Simulation summary

CaAu2 [No. 74] / PET-OMat-S (machine-learned potential) (remark: without LO-TO splitting) / highest optical phonon frequency at Γ: 177 cm⁻¹
Y2CuIr [No. 123] / PET-OMAD-S (machine-learned potential) / v_t (polycrystal): 2.094 km/s / θ_D^el: 259.2 K
Lu3GaC2F4 [No. 8] / r2SCAN / mean nearest-neighbor separation: 2.151 Å / cell length b: 3.422 Å / c-axis lattice parameter: 5.968 Å / average Ga-site bond length (6 nearest neighbors): 2.389 Å
In5P3As2 [No. 44] / PET-OMAD-S (machine-learned potential) / average volume per atom: 26.5 Å^3/atom
WC-type NbN, under +2.4% shear between [11-20] and [0001] / SOGGA (remark: without LO-TO splitting) / highest optical phonon frequency at Γ: 576 cm⁻¹
Hf5TiIn2 [No. 21] / HSE06 / heat of formation: -0.14 eV per atom
In2Se [No. 164], -1.5% equibiaxial strain in (11-20) / HSE06 / average DOS within approximately ±0.2 eV of the Fermi level: 0.264 states/eV per atom / mean Fermi velocity ⟨v_F⟩: 8.670 10⁵ m/s / strain energy E_s: 2.554 meV per atom / direction-averaged in-plane stress σ_ip (positive for tension): -1.006 GPa
BaSrCa2Sb2O [No. 107] / PBEsol / directional harmonic mean hole mass ⟨1/m_h*⟩⁻¹: 0.188 mₑ / arithmetic mean of the Voigt and Reuss shear moduli: 29.38 GPa / E_Hill: 72.32 GPa / elastic stiffness constant C11: 90.44 GPa / elastic stiffness constant C12: 32.78 GPa
SrLiN [No. 107] / r2SCAN / electron effective mass m*: 0.27 mₑ
TeS [P1], -1% biaxial strain in the (001) plane / PET-OMat-S+D3(BJ) (machine-learned potential) / strain energy E_s: 0.483 meV per atom / direction-averaged in-plane stress σ_ip (positive for tension): -0.300 GPa
Ga4SbAs3 [No. 215] / LC-ωPBE / calculated band-gap energy: 5.12 eV; vs measured: GaAs0.75Sb0.25 (alloy, F-43m): band gap = 1.08 eV (film, 300 K, photoemission)
WRu3 [No. 25] / PBEsol / compression modulus: 337 GPa
orthorhombic PtSi [Pnma], -1.5% biaxial strain in the (100) plane / mBEEF / average DOS within approximately ±0.2 eV of the Fermi level: 0.221 states/eV per atom / strain energy E_s: 7.199 meV per atom / direction-averaged in-plane stress σ_ip (positive for tension): -5.332 GPa
HfWTi2C4 [No. 160] / r2SCAN+SOC / average DOS within approximately ±0.2 eV of the Fermi level: 0.232 states/eV per atom
β-Sn3N4 [P63/m] / PET-MAD-S 1.6 (machine-learned potential) / arithmetic mean of the Voigt and Reuss shear moduli: 33.82 GPa / E_Hill: 92.52 GPa / elastic stiffness constant C11: 151.3 GPa / elastic stiffness constant C12: 106.4 GPa / elastic stiffness constant C13: 71.86 GPa / elastic stiffness constant C33: 256.8 GPa; vs measured: Sn3N4 (γ, spinel, Fd-3m): shear modulus = 64 GPa (nanoindentation)
Zr3Nb3SiAs2 [No. 189] / r2SCAN / average volume per atom: 18.2 Å^3/atom